Task: estimate the r²SCAN result for AgPbSeF (space group P4/nmm) (+1% biaxial strain in the (001) plane).
Answer: m_h* (harmonic average over directions) 0.606 m0, strain-induced change in total energy 0.920 meV per atom and average in-plane normal stress (+ tensile, − compressive) 0.803 GPa

Q: What does vdW-DF give for FH4Na5 (space group R-3m) (-1% biaxial strain in the (0001) plane)?
A: The m_h* (harmonic average over directions) is 2.453 m0, the strain-induced change in total energy is 0.581 meV per atom and the average in-plane normal stress (+ tensile, − compressive) is -0.669 GPa.